{"compound": "AgBF4", "space_group": "Cmcm", "method": "GGA-PBEsol", "lowest q = 0 optical phonon frequency ν_opt (minus sign if imaginary) [1/cm]": 15.14, "mean clamped-ion dielectric constant": 2.211, "n_∞ (orientational average)": 1.487}
{"compound": "lithium bromide (LiBr)", "space_group": "P63/mmc", "system": "(10-10) in-plane biaxial strain of -1%", "method": "GGA-PBE", "lowest q = 0 optical phonon frequency ν_opt (minus sign if imaginary) [1/cm]": 72.35, "mean clamped-ion dielectric constant": 3.463, "experimental value": "unstrained LiBr (Fm-3m): electronic permittivity 3.16"}
{"compound": "ScGaAlInO6", "space_group": "R3", "system": "+1.5% [0001] uniaxial strain, lateral dimensions fixed", "method": "DFT-LDA", "lowest q = 0 optical phonon frequency ν_opt (minus sign if imaginary) [1/cm]": 151.0}
{"compound": "tungsten trisulfide (WS3)", "space_group": "Pm-3m", "method": "rev-vdW-DF2", "remark": "doubtful", "lowest q = 0 optical phonon frequency ν_opt (minus sign if imaginary) [1/cm]": 58.18}
{"compound": "MgCdAl4O8", "space_group": "F-43m", "method": "r2SCAN meta-GGA", "lowest q = 0 optical phonon frequency ν_opt (minus sign if imaginary) [1/cm]": 175.2}
{"compound": "Na2GeO2", "space_group": "C2/c", "method": "GGA-PBE", "remark": "doubtful", "lowest q = 0 optical phonon frequency ν_opt (minus sign if imaginary) [1/cm]": -148.8}
{"compound": "Sr2NF", "space_group": "R-3m", "method": "PET-MAD-S 1.6 (machine-learned potential)", "lowest q = 0 optical phonon frequency ν_opt (minus sign if imaginary) [1/cm]": 109.0}
{"compound": "Pb3HfZr2O9 (lead hafnium zirconium oxide)", "space_group": "P3m1", "system": "(0001) in-plane biaxial strain of +3%", "method": "GGA-PBEsol", "lowest q = 0 optical phonon frequency ν_opt (minus sign if imaginary) [1/cm]": 18.99, "mean clamped-ion dielectric constant": 6.005, "n_∞ (orientational average)": 2.450, "Δn (n_e − n_o)": -0.072}
{"compound": "Hg2Cd2SeSTe2", "space_group": "Pmm2", "method": "Stillinger-Weber (force field)", "lowest q = 0 optical phonon frequency ν_opt (minus sign if imaginary) [1/cm]": 29.16}
{"compound": "cadmoselite (cadmium selenide)", "system": "-2% strain applied along the [0001] axis", "method": "bond-order (force field)", "lowest q = 0 optical phonon frequency ν_opt (minus sign if imaginary) [1/cm]": 58.67}
{"compound": "InAl2N3 (indium aluminum nitride)", "space_group": "P3m1", "system": "(0001) in-plane biaxial strain of -1.5%", "method": "GGA-PBEsol", "lowest q = 0 optical phonon frequency ν_opt (minus sign if imaginary) [1/cm]": 103.5}
{"compound": "copper(II) bromide (CuBr2)", "space_group": "P-3m1", "method": "rev-vdW-DF2", "lowest q = 0 optical phonon frequency ν_opt (minus sign if imaginary) [1/cm]": 48.04}
{"compound": "La2PbSnO6 (lanthanum lead tin oxide)", "space_group": "R-3", "method": "SevenNet-l3i5 (machine-learned potential)", "lowest q = 0 optical phonon frequency ν_opt (minus sign if imaginary) [1/cm]": 69.38}
{"compound": "lead selenide (PbSe)", "system": "two-dimensional (2D) nanosheet, under an in-plane biaxial strain of +1%", "method": "GGA-PBEsol", "lowest q = 0 optical phonon frequency ν_opt (minus sign if imaginary) [1/cm]": 32.52}
{"compound": "LaScNiO4", "space_group": "I4mm", "method": "MACE-MPA-0 (machine-learned potential)", "lowest q = 0 optical phonon frequency ν_opt (minus sign if imaginary) [1/cm]": -176.6}
{"compound": "ScInN2", "space_group": "C2/m", "system": "-0.75% biaxial strain in the (001) plane", "method": "GGA-PBEsol", "lowest q = 0 optical phonon frequency ν_opt (minus sign if imaginary) [1/cm]": 129.2}
{"compound": "InAl2As3 (indium aluminum arsenide)", "space_group": "Imm2", "system": "lattice fixed to that of InAl2P3", "method": "GGA-PBEsol", "lowest q = 0 optical phonon frequency ν_opt (minus sign if imaginary) [1/cm]": 46.86}
{"compound": "wurtzite ZnO", "space_group": "P63mc", "system": "-0.8% uniaxial strain along [1-100]", "method": "MACE-MPA-0 (machine-learned potential)", "lowest q = 0 optical phonon frequency ν_opt (minus sign if imaginary) [1/cm]": 92.49}
{"compound": "nitratine (sodium nitrate)", "method": "PET-MAD-S 1.6 (machine-learned potential)", "lowest q = 0 optical phonon frequency ν_opt (minus sign if imaginary) [1/cm]": 78.12}
{"compound": "Hf3ZrO8", "space_group": "Pmm2", "system": "at 6 GPa", "method": "GGA-PBEsol", "lowest q = 0 optical phonon frequency ν_opt (minus sign if imaginary) [1/cm]": 88.09}
{"compound": "antifluorite lithium telluride", "method": "PET-MAD-S 1.6 (machine-learned potential)", "lowest q = 0 optical phonon frequency ν_opt (minus sign if imaginary) [1/cm]": 247.9}
{"compound": "lanthanum trihydride (LaH3)", "space_group": "Fm-3m", "system": "-1% strain applied along the [110] axis", "method": "revPBE", "lowest q = 0 optical phonon frequency ν_opt (minus sign if imaginary) [1/cm]": 253.3}
{"compound": "AlB2-type magnesium diboride", "method": "PET-OMat-S (machine-learned potential)", "lowest q = 0 optical phonon frequency ν_opt (minus sign if imaginary) [1/cm]": 325.7}
{"compound": "fluorite-type CoSi2", "space_group": "Fm-3m", "system": "-1% biaxial strain in the (111) plane", "method": "r2SCAN meta-GGA", "lowest q = 0 optical phonon frequency ν_opt (minus sign if imaginary) [1/cm]": 342.4}